Computed values

compound	space group	case	method	remark	result
GeSb2Te4	R-3m	-	r²SCAN	doubtful	D(E) averaged from about 0.2 eV below to about 0.2 eV above E_F 0.314 states/eV per atom
(11-20)-oriented rhombohedral HfTaC2 surface	R-3m, No. 166	9.7 Å thin film	rev-vdW-DF2	-	D(E) averaged from about 0.2 eV below to about 0.2 eV above E_F 0.385 states/eV per atom
(001)-oriented monoclinic TiGeSi surface	C2/c, No. 15	4.4 Å thin film	LDA	-	D(E) averaged from about 0.2 eV below to about 0.2 eV above E_F 0.747 states/eV per atom
(10-10)-oriented hexagonal Mg2Sc surface	P6_3/mmc, No. 194	5.5 Å thin film	AM05	-	D(E) averaged from about 0.2 eV below to about 0.2 eV above E_F 1.477 states/eV per atom
(001)-oriented rutile ruthenium oxide surface	-	6.2 Å thin film	r²SCAN	-	D(E) averaged from about 0.2 eV below to about 0.2 eV above E_F 0.557 states/eV per atom
CuAuTe	Cmcm	(010) surface, 13.3 Å film	GGA-PBEsol	-	D(E) averaged from about 0.2 eV below to about 0.2 eV above E_F 0.271 states/eV per atom
orthorhombic zirconium diarsenide (ZrAs2)	Pnma, No. 62	(010) surface plane, 7.3 Å thin film	LDA	doubtful	D(E) averaged from about 0.2 eV below to about 0.2 eV above E_F 0.312 states/eV per atom
orthorhombic CuSn4	Ccce, No. 68	-	GGA-PBEsol	-	D(E) averaged from about 0.2 eV below to about 0.2 eV above E_F 0.468 states/eV per atom
(010)-oriented orthorhombic HfTiSi2 surface	Pmc2_1, No. 26	5.1 Å thin film	GGA-PBEsol	-	D(E) averaged from about 0.2 eV below to about 0.2 eV above E_F 1.081 states/eV per atom
hexagonal dihafnium sulfide (Hf2S)	P6_3/mmc, No. 194	(10-10) surface plane, 11.7 Å thin film	GGA-PBE	-	D(E) averaged from about 0.2 eV below to about 0.2 eV above E_F 0.708 states/eV per atom
(001)-oriented orthorhombic CoWP surface	Pnma, No. 62	6.7 Å thin film	GGA-PBE	-	D(E) averaged from about 0.2 eV below to about 0.2 eV above E_F 0.709 states/eV per atom
tetragonal LaRhGe3	I4mm, No. 107	-	r²SCAN	-	D(E) averaged from about 0.2 eV below to about 0.2 eV above E_F 0.313 states/eV per atom
(110)-oriented L10 FeNi surface	-	3.5 Å thin film	GGA-PBE	-	D(E) averaged from about 0.2 eV below to about 0.2 eV above E_F 1.036 states/eV per atom; spin polarisation of the electronic states near the Fermi level -66.69 %; largest single-site spin moment (m_max) 2.903 μ_B
(110)-oriented tetragonal CoAgAl2 surface	P4/mmm, No. 123	8.2 Å thin film	LDA	-	D(E) averaged from about 0.2 eV below to about 0.2 eV above E_F 0.498 states/eV per atom; largest single-site spin moment (m_max) 0.000 μ_B
WCTe	Cmc21	sheet, 1 layer	PBE+D3(BJ)	-	D(E) averaged from about 0.2 eV below to about 0.2 eV above E_F 0.454 states/eV per atom
(100)-oriented orthorhombic HfZr5Au2Ag surface	Fmm2, No. 42	9.2 Å thin film	GGA-PBEsol	-	D(E) averaged from about 0.2 eV below to about 0.2 eV above E_F 1.194 states/eV per atom
hexagonal tantalum monophosphide (TaP)	P-6m2, No. 187	(11-20) surface plane, 8.3 Å thin film	GGA-PBEsol	doubtful	D(E) averaged from about 0.2 eV below to about 0.2 eV above E_F 0.476 states/eV per atom
rhombohedral sodium ferrite (NaFeO2)	R-3m, No. 166	(11-20) surface plane, 5.7 Å thin film	LDA	-	D(E) averaged from about 0.2 eV below to about 0.2 eV above E_F 0.516 states/eV per atom; largest single-site spin moment (m_max) 2.600 μ_B
L10 MnGa	P4/mmm	(110) surface, 15.3 Å film	revPBE	-	D(E) averaged from about 0.2 eV below to about 0.2 eV above E_F 0.569 states/eV per atom; spin polarisation of the electronic states near the Fermi level -24.90 %; largest single-site spin moment (m_max) 3.311 μ_B
(10-11)-oriented rhombohedral Au4Cu surface	R-3m, No. 166	10.1 Å thin film	GGA-PBEsol	-	D(E) averaged from about 0.2 eV below to about 0.2 eV above E_F 0.315 states/eV per atom
nickel (Ni)	-	slab cut parallel to the (111) plane, film thickness ~14 Å	AM05	-	D(E) averaged from about 0.2 eV below to about 0.2 eV above E_F 1.651 states/eV per atom; spin polarisation of the electronic states near the Fermi level -79.61 %; largest single-site spin moment (m_max) 0.714 μ_B
(010)-oriented orthorhombic HfWO4 surface	Pmmm, No. 47	3.4 Å thin film	GGA-PBE	-	D(E) averaged from about 0.2 eV below to about 0.2 eV above E_F 0.488 states/eV per atom
(110)-oriented orthorhombic TiPdSi2 surface	Pmc2_1, No. 26	8.8 Å thin film	GGA-PBEsol	-	D(E) averaged from about 0.2 eV below to about 0.2 eV above E_F 0.558 states/eV per atom
(110)-oriented tetragonal YPtCd surface	I4mm, No. 107	7.8 Å thin film	GGA-PBEsol	-	D(E) averaged from about 0.2 eV below to about 0.2 eV above E_F 0.642 states/eV per atom
hcp Ag	P63/mmc	(0001) surface, 4.8 Å film	GGA-PBEsol	doubtful	D(E) averaged from about 0.2 eV below to about 0.2 eV above E_F 0.304 states/eV per atom
monoclinic TaWGe2Si2	C2/m, No. 12	-	r²SCAN	-	D(E) averaged from about 0.2 eV below to about 0.2 eV above E_F 0.247 states/eV per atom
NiCu2	-	slab cut parallel to the (010) plane, t ≈ 11 Å, outermost Cu atoms replaced with Fe	WC	-	D(E) averaged from about 0.2 eV below to about 0.2 eV above E_F 0.816 states/eV per atom; spin polarisation of the electronic states near the Fermi level -48.28 %
(001)-oriented orthorhombic Nb3CN2 surface	Immm, No. 71	4.7 Å thin film	GGA-PBE	-	D(E) averaged from about 0.2 eV below to about 0.2 eV above E_F 0.505 states/eV per atom
hexagonal niobium(IV) carbide (NbC)	P6_3/mmc, No. 194	-	GGA-PBEsol	-	D(E) averaged from about 0.2 eV below to about 0.2 eV above E_F 0.471 states/eV per atom; average v_F 5.036 10⁵ m/s
(11-20)-oriented rhombohedral CoAg surface	R-3m, No. 166	4.0 Å thin film	GGA-PBEsol	-	D(E) averaged from about 0.2 eV below to about 0.2 eV above E_F 1.070 states/eV per atom; spin polarisation of the electronic states near the Fermi level -69.80 %; largest single-site spin moment (m_max) 1.918 μ_B
(001)-oriented orthorhombic TiNiSi surface	Pnma, No. 62	3.5 Å thin film	r²SCAN	-	D(E) averaged from about 0.2 eV below to about 0.2 eV above E_F 0.984 states/eV per atom
(0001)-oriented trigonal Cu2Al3 surface	P-3m1, No. 164	5.0 Å thin film	GGA-PBEsol	doubtful	D(E) averaged from about 0.2 eV below to about 0.2 eV above E_F 0.429 states/eV per atom